Calculations on the aqueous cleavage of the Al-N bond of [Al(OH)3-NH2]⁻ (a cluster model of AlN in an alkali) by HF (3 further explicit waters, etchant at 1 mol/L, a path on which the metal first binds the new group) with LC-ωPBE-D3(BJ)/SMD//B3LYP-D4 (remark: this method missed its lab check; includes the metal's uptake of water; the metal may hold too few waters) yield a Gibbs energy change ΔG for forming the prereaction complex from the separated reactants at 25 °C of -74.6 kJ mol⁻¹. With LC-ωPBE-D3(BJ)/SMD//B3LYP-D4, we obtain for the Si–H bond-breaking reaction of Si(SiH₃)₃–H, a cluster model for Si, with F⁻(aq) (1 extra explicit H2O, 1 M etchant, associative mechanism) (remark: this method missed its lab check; with so few waters the separated reactants lie too high, so the etchant seems too reactive) a Gibbs energy change ΔG for forming the prereaction complex from the separated reactants at 25 °C of 24.8 kJ mol⁻¹, a Gibbs free energy of the first transition state (Si-F bond formation) relative to the separated reactants at 25 °C of 35.6 kJ mol⁻¹, a ΔG of the adduct intermediate with respect to the separate reactants at 25 °C of 27.0 kJ mol⁻¹, a ΔG‡ of TS2 (Si–H scission with H transfer, 25 °C) measured from the separated reactants of 83.6 kJ mol⁻¹ and a relative free energy of the product complex (PC) at 25 °C, with the sum of the isolated reactants set to zero of -20.8 kJ mol⁻¹. Calculations on SiH(GeH₃)₂–GeH₃ + H2O (aqueous Si–Ge cleavage assisted by NH₃, SiGe cluster model) (reactants plus 3 explicit H2O, etchant conc. 1 M, direct non-adduct route) with ωB97M-V/C-PCM//B3LYP-D4 (remark: this method missed its lab check) yield a Gibbs energy change ΔG for forming the prereaction complex from the separated reactants at 25 °C of 45.6 kJ mol⁻¹, a free energy of activation for the first step (Si–O bond formation with Si–Ge bond scission and H transfer) measured from the separated reactants at 25 °C of 86.1 kJ mol⁻¹, an intermediate free energy referenced to the free reactants (bond broken, entering group bonded to the centre, 25 °C) of 68.9 kJ mol⁻¹, a G_rel of the 2nd TS (H transfer, 25 °C, reference: reactants at infinite separation) of 69.6 kJ mol⁻¹ and a relative free energy of the product complex (PC) at 25 °C, with the sum of the isolated reactants set to zero of -7.7 kJ mol⁻¹. Calculations on the aqueous cleavage of the Sn-O bond of Sn(OH)3-OSn(OH)3 (a cluster model of SnO2) by HO2⁻ (keeping its O-O bond) (3 further explicit waters, etchant at 1 mol/L, a path on which the metal first binds the new group) with ωB97M-V/SMD//B3LYP-D4 (remark: this method missed its lab check; includes the metal's uptake of water; the metal may hold too few waters; forms with a further bridge, which can be much lower, were left out) yield a Gibbs energy change ΔG for forming the prereaction complex from the separated reactants at 25 °C of -128.7 kJ mol⁻¹, a Gibbs free energy of the first transition state (Sn-O bond formation) relative to the separated reactants at 25 °C of -123.6 kJ mol⁻¹, a ΔG(INT1) at 25 °C relative to separated reactants (scissile bond intact, incoming non-water ligand coordinated to the metal) of -147.9 kJ mol⁻¹, a Gibbs free energy of the second intermediate (bond intact, new non-water ligand on the metal) relative to the separated reactants at 25 °C of -141.6 kJ mol⁻¹ and a relative free energy of the product complex (PC) at 25 °C, with the sum of the isolated reactants set to zero of -108.0 kJ mol⁻¹.